{"formula": "hexagonal Be2Mn", "sg": "P6_3/mmc", "xc": "r2SCAN meta-GGA", "shear modulus [GPa]": 154, "Young's modulus [GPa]": 309}
{"formula": "monoclinic BiScSe3", "sg": "P2_1/m", "xc": "r2SCAN meta-GGA", "shear modulus [GPa]": 15, "Young's modulus [GPa]": 37}
{"formula": "triclinic Ir7N16Ni", "sg": "P1", "xc": "r2SCAN meta-GGA", "shear modulus [GPa]": 206, "Young's modulus [GPa]": 516}
{"formula": "monoclinic C3N6Sm2", "sg": "C2/m", "xc": "r2SCAN+rVV10", "shear modulus [GPa]": 41, "Young's modulus [GPa]": 108}
{"formula": "rhombohedral CoO6Ra4", "sg": "R-3c", "xc": "r2SCAN+rVV10", "shear modulus [GPa]": 38, "Young's modulus [GPa]": 98}
{"formula": "cubic Ag2CdSc", "sg": "Fm-3m", "xc": "r2SCAN meta-GGA", "shear modulus [GPa]": 28, "Young's modulus [GPa]": 77}
{"formula": "ZrTiB4", "sg": "P6/mmm", "xc": "r2SCAN+rVV10", "shear modulus [GPa]": 254, "Young's modulus [GPa]": 571}
{"formula": "CaNb4O8", "sg": "Cm", "xc": "r2SCAN+rVV10", "shear modulus [GPa]": 101, "Young's modulus [GPa]": 256}
{"formula": "tetragonal Ni4Pt4V", "sg": "I4/mmm", "xc": "r2SCAN meta-GGA", "shear modulus [GPa]": 104, "Young's modulus [GPa]": 272}
{"formula": "orthorhombic Au2BaS4Sn", "sg": "C222_1", "xc": "r2SCAN meta-GGA", "shear modulus [GPa]": 13, "Young's modulus [GPa]": 36}
{"formula": "triclinic Ca2O8Se3", "sg": "P-1", "xc": "r2SCAN+rVV10", "shear modulus [GPa]": 25, "Young's modulus [GPa]": 63}
{"formula": "tetragonal PbSn4Te5", "sg": "I4/mmm", "xc": "r2SCAN+rVV10", "shear modulus [GPa]": 31, "Young's modulus [GPa]": 75}